First-principles data

(11-20) Au2BiCu2Sn3 surface (space group P3m1), 8.6 Å thick by r2SCAN → work function 4.50 eV
Sc4CN (space group C2/m), (010) surface, 8.1 Å film by r2SCAN → work function 3.10 eV
(001) Ge3Zr surface (space group Cmcm), 5.7 Å thick by HISS → work function 4.47 eV
(10-10) AuIn2Ni surface (space group P-3m1), 7.2 Å thick by PBEsol → work function 4.00 eV